First-principles data

- the reaction SiH3Cl* → SiH2Cl* + H* on Si-terminated NiSi2(111) precovered with 9.5 Cl per nm², 1.15 nm² cell: optB88-vdW//rev-vdW-DF2 (remark: not checked against measurements; the surface itself rearranges; the layer rearranges into a higher form than its reference, and a lower one may exist) reaction energy relative to isolated adsorbed species, without coadsorbate interactions 0.71 eV
- H-Si(110) surface with each top Si atom singly terminated, etch step (*Si)(*SiH)2Si• + XeF2(g) → (*Si)(*SiH)2SiF + XeF(g) (the dangling bond taking F from XeF2), supercell cross-section 1.25 nm²: HSE06-D3(BJ)//r2SCAN+rVV10 (remark: not checked against measurements; other bonds change too) relative energy of the separated products (separated reactants = 0) -3.27 eV, reaction energy from separated reactants to adsorbed products -6.22 eV, desorption energy of the gas-phase product 2.96 eV
- the reaction Al(iPr-amd)(CH3)2* → Al(iPr-amd)(CH3)* + CH3* on Al/Cu-terminated η2-CuAl(001) (axes b < c < a), iPr-amd: N,N'-diisopropylacetamidinate: optB88-vdW//rev-vdW-DF2 (remark: this method puts whole depositions too far uphill) reaction energy relative to isolated adsorbed species, without coadsorbate interactions -0.95 eV
- decomposition of SiH$_3$N(CH$_3$)$_2$* to SiH$_2$N(CH$_3$)$_2$* and H* on the Sc/Si-terminated (010) surface of ScSi indexed with c < a < b: RPBE//rev-vdW-DF2 (remark: not checked against measurements) reaction energy relative to isolated adsorbed species, without coadsorbate interactions -0.37 eV
- amorphous phase of ZnSnO$_3$, reaction Zn-O + NH3 → Zn-NH2 + H-O of one molecule with one Zn-O bond, minimum from a search over such bonds: rev-vdW-DF2 on r2SCAN+rVV10 geometries (remark: the same calculation in r2SCAN+rVV10 missed its lab check on reaction energies; a learned potential made the glass; the search is unsure in glasses with a metal; the attacked bond doesn't fully break; includes a lasting rearrangement of the glass) reaction energy relative to the gas-phase molecule and the pristine glass (negative = exothermic) 0.24 eV
- germanium (100)-(2×1) with a single hydrogen on each dimer atom, etch step (*Ge)2(*GeH)GeF + F(g) → (*Ge)2GeF2 + *GeH• (F• breaking the Ge-Ge dimer bond), 1.28 nm^2 surface supercell: rev-vdW-DF2//r2SCAN+rVV10 (remark: not checked against measurements) reaction energy ΔE$_r$ from the isolated reactants to the product -3.54 eV
- β-Si3N4(10-10) with 4.5 NH2 and 4.5 NH per nm², etch step (*N)2SiF2 + HCl(g) → (*N)SiClF2 + *NH (HCl breaking the Si-N back bond; once the site has reacted with 1 HF), 1.32 nm² cell: RPBE//r2SCAN+rVV10 (remark: not checked against measurements; other bonds change too) reaction energy from separated reactants to product at the most favorable site found -0.16 eV
- otherwise adsorbate-free GaN(10$\bar{1}$0) surface, reaction H* + H* → H2(g) (recombinative desorption) at two bonded surface atoms (Sc-H and N-H), periodic surface cell, 1.32 nm²: RPBE//r2SCAN+rVV10 (remark: not checked against measurements) ΔE$_{rxn}$ (separated products) 0.52 eV, pre-desorption reaction energy (to adsorbed products) 0.40 eV, product desorption energy 0.12 eV
- the reaction cyclo[CCCHCH(O)CH]* → CHCCCHCHO* on Rh(100): RPBE//rev-vdW-DF2 (remark: not checked against measurements) reaction energy relative to isolated adsorbed species, without coadsorbate interactions -0.70 eV
- otherwise H-terminated AlN(0001), reaction AlCl3(g) + NH2* → NH(AlCl2)* + HCl(g) (exchange with a surface group; the two bonds swap partners) at a surface Al atom, H adatoms at 0.75 per surface atom, one of them on an adjacent Al, 1.00 nm² cell: ωB97M-V//r2SCAN+rVV10 (remark: not checked against measurements; the surface rearranged as it relaxed) reaction energy after desorption of the gaseous product, relative to the separated reactants -0.66 eV
- reaction SiH3CH3* → CH3* + SiH3* on Si-terminated IrSi(011) (axes b < a < c) precovered with 5.1 F per nm², cell cross-section 1.57 nm^2: rev-vdW-DF2 (remark: not checked against measurements; it may split as it lands) reaction energy relative to isolated adsorbed species, without coadsorbate interactions -0.70 eV
- reaction CH$_3$* → CH$_2$* + H* on Al/Ir-terminated IrAl(110) with 7.8 CH$_3$ per nm² preadsorbed, cell cross-section 1.02 nm^2: RPBE//rev-vdW-DF2 (remark: not checked against measurements) reaction energy relative to isolated adsorbed species, without coadsorbate interactions -0.20 eV
- surface reaction SiHBr$_3$* → SiHBr$_2$* + Br* over ZrSi$_2$(021), Si-terminated, axes c < a < b: RPBE//rev-vdW-DF2 (remark: not checked against measurements) reaction energy relative to isolated adsorbed species, without coadsorbate interactions -1.39 eV
- organosilicate glass (SiCOH) with one methyl group to three Si (modelled as Si30C10O55H30), reaction Si-O + HBr → Si-Br + H-O of one molecule with one Si-O bond, at one 1.62 Å bond picked for a low transition state, with the attacked Si bonded to 4 O, and the leaving O to 2 Si at an angle of 122° to the bond: rev-vdW-DF2 on r2SCAN+rVV10 geometries (remark: the same calculation in r2SCAN+rVV10 missed its lab check on reaction energies; the glass is a bond-switching model; the attacked bond doesn't fully break) reaction energy relative to the gas-phase molecule and the pristine glass (negative = exothermic) 0.37 eV
- the reaction NH3* + F* → NH2* + HF* on Pt(111): r2SCAN+rVV10//rev-vdW-DF2 (remark: not checked against measurements) reaction energy relative to isolated adsorbed species, without coadsorbate interactions 0.14 eV
- dissociation of adsorbed CO into C and O adatoms on Mo(110) with 6.2 preadsorbed I atoms per nm², cell cross-section 1.12 nm^2: RPBE//rev-vdW-DF2 (remark: not checked against measurements) reaction energy relative to isolated adsorbed species, without coadsorbate interactions -0.93 eV
- hydroxylated β-Ga2O3(010), with 5.8 terminal OH and 5.8 bridging OH per nm², reaction O-H* + Ga(NMe2)3 → O-Ga(NMe2)2* + HNMe2 (first ligand exchange), 1.37 nm² cell: rev-vdW-DF2//r2SCAN+rVV10 (remark: not checked against measurements; other bonds change too) reaction energy from separated reactants to adsorbed products, before desorption -1.46 eV
- dissociation of adsorbed SiH$_3$Cl into SiH$_3$* and Cl* on Si-terminated NbSi$_2$(10$\bar{1}$2) bearing 7.8 CH$_3$O per nm², cell cross-section 1.53 nm^2: RPBE//rev-vdW-DF2 (remark: not checked against measurements; the surface itself rearranges; an adsorbed state may be short-lived; it may split as it lands; the layer rearranges into a higher form than its reference, and a lower one may exist) reaction energy relative to isolated adsorbed species, without coadsorbate interactions 1.44 eV
- CH$_3$C(C)CH$_2$* → CH$_3$C(C)CH* + H* on Al/Ru-terminated RuAl(110): r2SCAN+rVV10//rev-vdW-DF2 (remark: not checked against measurements; the slab's lower magnetic state isn't used) reaction energy relative to isolated adsorbed species, without coadsorbate interactions -0.19 eV
- reaction CH$_3$CC* → CH$_2$CC* + H* on Al-terminated D023-ZrAl$_3$(110): optB88-vdW//rev-vdW-DF2 (remark: not checked against measurements) reaction energy relative to isolated adsorbed species, without coadsorbate interactions 0.12 eV
- *CH$_3$CH$_2$I → *CH$_3$CHI + *H on CH$_2$CHCH$_2$*-precovered Ir(111), 2.9 CH$_2$CHCH$_2$* nm⁻², cell cross-section 1.03 nm^2: RPBE//rev-vdW-DF2 (remark: not checked against measurements) reaction energy relative to isolated adsorbed species, without coadsorbate interactions 0.38 eV
- *C$_2$H$_2$ → *CHC + *H on Ni$_2$Al$_3$(10$\bar{1}$1) (Al-terminated): rev-vdW-DF2 (remark: not checked against measurements) reaction energy relative to isolated adsorbed species, without coadsorbate interactions 0.66 eV
- a-SiCN:H (21 at.% H, Si$_{46}$N$_{32}$C$_{26}$H$_{28}$), reaction Si-N + HCl → Si-Cl + H-N of one molecule with one Si-N bond, minimum from a search over such bonds: PBE0-D3(BJ) on r2SCAN+rVV10 geometries (remark: the same calculation in r2SCAN+rVV10 missed its lab check on reaction energies; the glass is a bond-switching model; this glass's gap and easiest reactions may be those of defects) reaction energy relative to the gas-phase molecule and the pristine glass (negative = exothermic) -1.61 eV
- hydrogenated amorphous silicon-carbon alloy (a-SiC:H) with 42 at.% H (model composition Si$_{40}$C$_{44}$H$_{60}$), reaction Si-C + HCl → Si-Cl + H-C of one molecule with one Si-C bond, one scissile bond of 1.9 Å picked for a low-energy TS, attacked Si centre bearing 4 C, departing C bearing 4 Si at 84°, 104° and 136° to the scissile bond: rev-vdW-DF2 on r2SCAN+rVV10 geometries (remark: the same calculation in r2SCAN+rVV10 missed its lab check on reaction energies; the glass is a bond-switching model) reaction energy relative to the gas-phase molecule and the pristine glass (negative = exothermic) 0.06 eV